Calculated properties

AlN (wurtzite), B content 25% of all cation sites, B in alternate (0001) layers only, relaxed lattice, Al$_{36}$B$_{12}$N$_{48}$ simulation cell by r2SCAN (remark: not checked against measurements) → unit-cell parameter a 3.013 angstrom, unit-cell edge c 4.767 angstrom
AsHgK (P6$_{3}$/mmc), geometry optimized at the r²SCAN level by PBEsol (remark: without dispersion, so weakly bound layers or chains may lie too far apart; its Fermi surface is small, so slight doping could change this greatly; it has a gap, or nearly one, in some functional, so may be no metal) → G/A (ballistic) across (0001) 0.00467 ×10¹⁵ S/m², G/A (ballistic) across (10$\bar{1}$0) 0.0237 ×10¹⁵ S/m², G/A (ballistic) across (11$\bar{2}$0) 0.0238 ×10¹⁵ S/m², G/A (ballistic) across (10$\bar{1}$1) 0.0221 ×10¹⁵ S/m²
reaction Ru(acac)2(CO)* → Ru(acac)(CO)* + acac* on Ru(10-11), acac: acetylacetonate by optB88-vdW//rev-vdW-DF2 (remark: this method puts whole depositions too far uphill) → energy change of the surface reaction, each species adsorbed on its own -0.57 eV
α-cristobalite SiO$_{2}$(101) surface with 4.9 single silanol groups per nm², band of the O-H stretch of weakly hydrogen-bonded OH bonded to Si (one mode per cell) at the reacting site after the step O-H* + SiH3(NiPr2) → O-SiH3* + HNiPr2, simulation cell of 1.6 nm² by r²SCAN+rVV10 (remark: such values missed their lab check in r2SCAN+rVV10; the product may have lower forms; rough for a hydrogen-bonded group) → anharmonic wavenumber estimated from a Morse potential 3578 cm-1
InGaZnO$_{4}$ (amorphous, quench rate = 3 K/ps), Zn atom (bonded to 4 O; 3.99 Å from the defect) at interstitial H (charge -1; as a hydroxyl; nearest metals Zn at 2.3 Å, Zn at 2.5 Å, In at 2.6 Å, In at 2.6 Å and Ga at 3.0 Å) by LAK on r²SCAN geometries (remark: such values missed their lab check; a learned potential made the glass; it may ionize in a larger cell; metals trap two of the electrons, and in HSE06 such forms are almost never as stable as charge +1) → ⁶⁷Zn quadrupolar coupling constant C_Q -24.5 MHz
the aqueous conversion of [Ge(C4H4O6)(OH)2(H2O)] (trigonal bipyramidal, singlet, ligand bound by 1 alcohol O and 1 carboxyl O, protonated at alcohol O and carboxyl O) to [Ge(C4H4O6)(OH)2] (tetrahedral, singlet, ligand bound by 1 alcohol O and 1 carboxyl O, protonated at alcohol O and carboxyl O), balanced by liquid water; ligand, in any protonation state: L-tartrate by r²SCAN-D4/SMD//B3LYP-D4 with no outer waters (remark: not checked against measurements) → standard ΔG at 25 °C 18.8 kJ/mol
the aqueous equilibrium [Cu(CN)2(H2O)2]⁻ + CN⁻ ⇌ [Cu(CN)3]²⁻ + 2 H2O, ligand, in any protonation state: cyanide by DLPNO-CCSD(T)/CBS//B3LYP-D4 plus ωB97M-V/SMD solvation with no outer waters (remark: the same calculation in ωB97M-V/SMD missed its lab check; the method's mean absolute error on like measurements is 9.5 log units) → base-10 logarithm of the binding constant K at 25 °C 9.8
Si-H bond cleavage in SiH(GeH$_{3}$)F-H (SiGe cluster model) by aqueous HF$_{2}$⁻, 3 additional explicit water molecules, 1 M etchant, associative mechanism by ωB97M-V/C-PCM//B3LYP-D4 (remark: this method missed its lab check; in ωB97M-V/SMD it lies below a neighboring minimum, so is no barrier from that side) → G$_{rel}$ of the Si–F bond-forming, H-transfer transition state TS1 (25 °C, zero at separated reactants) 26.4 kJ/mol
gas-phase reaction In(acac)3 + HF → InF(acac)2 + Hacac, acac: acetylacetonato by ωB97M-V//PBE0-D3(BJ) (remark: not checked against measurements; the saddle lies below the separated products; the barrier from the reactants' complex may be much higher) → enthalpy of activation at 298 K (one step, relative to separated reactants) 7.5 kJ/mol, single-step activation free energy from separated reactants at 298 K and 1 bar 52 kJ/mol, single-step activation free energy from separated reactants at 500 K and 1 bar 84 kJ/mol, single-step activation free energy from separated reactants at 700 K and 1 bar 116 kJ/mol
reaction Hhfac* → hfac* + H* on Al-terminated θ-CuAl2(001), Hhfac: hexafluoroacetylacetone (enol), hfac: hexafluoroacetylacetonate by rev-vdW-DF2 → transition-state O–H bond length for the bond being broken 1.22 angstrom, ν‡ (magnitude of the imaginary frequency, fixed slab) 1089 cm-1, net adsorbate charge at the transition state from Bader analysis -2.52 e, ZPE correction to the forward barrier -0.13 eV
α-Al$_{2}$O$_{3}$ (R$\bar{3}$c), substitutional iridium impurity at the aluminum site, overall spin moment 1 μB when the defect charge is -1, 2 μB when it is -2 by HISS (remark: one charge is never the lowest (negative U); the spin is unsure; such barriers missed their lab check, and real ones can be far lower) → classical e⁻ capture barrier (CCD curve crossing, q$_{initial}$ = -1) 0.01 eV
gaseous MnO(OH)⁻, sextet, anion of: hydroxooxomanganese by ωB97X-D3(BJ) → shortest center-to-ligand Mn-O distance 1.712 angstrom, max. central atom-ligand distance d(Mn-O) 1.951 angstrom, O–Mn–O valence angle 178 °
clean Cu(111) surface after uptake of 13.7 Br atoms/nm², removal of one surface atom as CuBr2(g), cell area 0.66 nm² by r²SCAN+rVV10 (remark: not checked against measurements; a rebuilt layer, which a real surface needn't reach; an upper bound) → energy required for removal at the least strongly held site found, any ligands being taken from the surface 2.36 eV
single Mg atom on defective monolayer h-BN (free-standing, single N vacancy) by RPBE on r²SCAN+rVV10 geometries (remark: not checked against measurements) → penetration barrier from above, relative to the landing site 3.47 eV, bottom-to-top penetration barrier (E$_{b}$) from the as-landed adsorbed state 3.48 eV
gaseous SO2H2, name: dihydridodioxosulfur by ωB97M-V without VV10//ωB97X-D3(BJ) → permanent dipole moment 3.33 D
baddeleyite-type HfO$_{2}$, interstitial nitrogen atom, C1-symmetric defect with net charge +1 by PBEsol at r²SCAN's lattice → smallest bond length r(N–O) at the defect centre 1.451 angstrom
a-SiOCN (11 at.% H, Si$_{40}$O$_{40}$N$_{18}$C$_{10}$H$_{14}$ supercell), reaction Si-O + HF → Si-F + H-O of one molecule with one Si-O bond, at one 1.65 Å bond picked for a low transition state, with the attacked Si bonded to 1 O, 2 N and 1 C, and the leaving O to 2 Si at an angle of 121° to the bond by PBE0-D3(BJ) on r²SCAN+rVV10 geometries (remark: not checked against measurements; the glass is a bond-switching model) → E(pre-reaction complex) − E(empty glass) − E(free molecule) -0.57 eV
amorphous phase of ZrO$_{2}$, one He atom, one amorphous cell, at its Zr4O4 ring bottleneck, nearest atom 0.52 Å from the center in the gas-free matrix, minimum penetrant–matrix distance He–O 2.23 Å by transition-state theory on r²SCAN+rVV10 (remark: not checked against measurements; a learned potential made the glass; bonds of the glass change; uncertain by an order of magnitude or more; a real film may be far more permeable) → log10 permeability coefficient (mol m⁻¹ s⁻¹ Pa⁻¹) for that cell at 25 °C, dilute gas -46.7, log10 permeability coefficient (mol m⁻¹ s⁻¹ Pa⁻¹) for that cell at 200 °C, dilute gas -34.4, log10 permeability coefficient (mol m⁻¹ s⁻¹ Pa⁻¹) for that cell at 400 °C, dilute gas -28.1
dissociative electron attachment to gas-phase BrF$_{5}$ yielding BrF$_{4}$⁻ + F by B2GP-PLYP-D3(BJ)//ωB97X-D3(BJ) (remark: not checked against measurements) → thermochemical threshold at 0 K -3.15 eV
gaseous RhCl2(OH)⁺, doublet, cation of: dichloro(hydroxo)rhodium by ωB97M-V//ωB97X-D3(BJ) → E$_{elec}$(S = 3/2) − E$_{elec}$(S = 1/2) 0.27 eV
gas-phase ion-pair formation e⁻ + MeSO3H → SO2(OH)⁻ + CH3⁺ + e⁻, parent molecule: methanesulfonic acid by CCSD(T)//ωB97X-D3(BJ) (remark: not checked against measurements) → thermochemical threshold at 0 K 9.84 eV
gas-phase reaction [Ga(NEt2)3]2 → 2 Ga(NEt2)3 by ωB97M-V//PBE0-D3(BJ) (remark: not checked against measurements) → dissociation enthalpy at 298 K 159.9 kJ/mol, ΔG$_{rxn}$ at 298 K and 1 bar 80 kJ/mol, ΔG$_{rxn}$ at 500 K and 1 bar 29 kJ/mol, ΔG$_{rxn}$ at 700 K and 1 bar -18 kJ/mol
CH$_{2}$C(C)O(ads) → CHC(C)O(ads) + H(ads) on the Mo(110) surface by r²SCAN+rVV10//rev-vdW-DF2 (remark: the same calculation in rev-vdW-DF2 missed its lab check) → forward activation barrier from the adsorbed reactant 1.05 eV
bilayer of WSSe (S-W-Se from the bottom) in AbA AbA stacking, bottom-up stacking notation, uppercase anions by optB86b-vdW (remark: not checked against measurements) → ΔV (top vacuum − bottom vacuum) 1403.8 mV
gas-phase DEA reaction CH$_{3}$CHF + e⁻ → C$_{2}$H$_{3}$F + H⁻, parent molecule: 1-fluoroethyl radical by CCSD(T)//ωB97X-D3(BJ) (remark: not checked against measurements) → thermochemical threshold at 0 K 0.78 eV
amorphous In-Ga-Zn-O (In:Ga:Zn = 1:1:2), O vacancy holding two H (charge +1; as two H on metals; the missing O was bonded to 1 In and 3 Zn; nearest metals Zn at 1.8 Å, Zn at 2.1 Å, In at 2.1 Å, Zn at 2.6 Å and Zn at 3.5 Å) by r2SCAN (remark: not checked against measurements; a learned potential made the glass; this form is never the stable one in HSE06) → standard deviation σ of the entire In, Ga and H hyperfine pattern in ESR 30.4 mT, standard deviation of the full EPR spectrum due to In, Ga and H hyperfine splittings excluding the largest-contributing nucleus 9.8 mT, effective fraction of the ~160-atom cell over which the spin is delocalised (participation ratio) 0.080
amorphous In-Ga-Zn-O (In:Ga:Zn = 2:1:3), O atom (bonded to 2 In and 1 Ga at 1.89 to 2.23 Å), defect-free, melt-quenched sample 2 by HSE06 on r²SCAN geometries (remark: such values missed their lab check; a learned potential made the glass) → nuclear quadrupole coupling constant C_Q of ¹⁷O 5.27 MHz
one Cu atom on free-standing graphene with a six-atom hole (one ring) whose 6 rim atoms are replaced by N, where it lands by r²SCAN+rVV10 → electrons lost by Cu according to Bader charge analysis 0.75 e, Hirshfeld spin moment of Cu 0.00 μ_B, net magnetic moment (spin) 0 μ_B, nearest-neighbor Cu–N distance 2.01 angstrom
Re(0001) with a terrace F density of 1.0 per nm², etch step *ReF2 + *F → ReF3(g) (the Re is an adatom, and takes F from the terrace), cell area 1.05 nm² by r²SCAN+rVV10 (remark: not checked against measurements) → activation barrier 0.67 eV, activation energy of the reverse reaction, measured from the adsorbed products 0.62 eV
argon–krypton neutral-atom pair in isolation, energy: CM frame, scattering: classical, potential: repulsive part, state: lowest found by scalar-relativistic ωB97M-V (remark: the same calculation in r2SCAN missed its lab check on noble gases' repulsion below 80 eV) → momentum-transfer cross section at 100 eV 4.46 Å², momentum-transfer cross section at 300 eV 2.50 Å², momentum-transfer cross section at 1000 eV 1.17 Å², momentum-transfer cross section at 3000 eV 0.562 Å²
dissociative electron attachment to gas-phase SiF$_{3}$(OH) yielding SiF$_{2}$(OH)⁻ + F by CCSD(T)//ωB97X-D3(BJ) (remark: not checked against measurements) → thermochemical threshold at 0 K 5.07 eV
the aqueous cleavage of the Ga-O bond of GaF2(H2O)-OGa(OH)2(H2O) (a cluster model of Ga2O3) by H2O2 (keeping its O-O bond), 3 further explicit waters, etchant at 1 mol/L, an alternative to the lowest path found, a path on which the metal first binds the new group by LC-ωPBE-D3(BJ)/SMD//B3LYP-D4 (remark: this method missed its lab check; the metal has fewer neighbors than in many solids, so may react far more easily than its film; the metal may hold too few waters; ωB97M-V's barriers on metals are below measured ones; forms with a further bridge, which can be much lower, were left out) → Gibbs free energy barrier at 25 °C (largest rise from the reactants or any preceding minimum) 45.8 kJ/mol